DFT results

When a Ga atom (bonded to 4 O; 3.39 Å from the defect) at an O vacancy (charge 0; the missing O was bonded to 3 Ga; nearest metals Ga at 1.4 Å, Ga at 1.8 Å, Ga at 2.2 Å, Ga at 3.4 Å and Ga at 3.4 Å) in amorphous In-Ga oxide (In:Ga = 1:5) is calculated with r²SCAN (remark: such values missed their lab check; a learned potential made the glass), the ⁷¹Ga NMR quadrupolar coupling parameter C_Q is 17.4 MHz and the EFG asymmetry parameter η is 0.88.